At the r²SCAN+rVV10 level, the reaction [C11H19O2]* + Mo(CO)6 → [C11H19O2]Mo(CO)5* + CO at a full inhibitor layer of 2,2,6,6-tetramethyl-3,5-heptanedione (enol) (bound by Hthd + OH* → C11H19O2* + H2O; 1.4 per nm²) on amorphous SiO2 with 4.1 OH/nm² (1.45 nm² cell) (remark: an unconfirmed saddle; one patch of a glass that a learned potential made; the reference layer relaxed to a lower form; the slab has a lower form) shows a Bader partial charge on the reacting O atom in the transition-state structure of -1.20 e, a Bader partial charge on the reacting Mo atom in the transition-state structure of 1.47 e and a Bader partial charge on the reacting C atom in the transition-state structure of 1.15 e.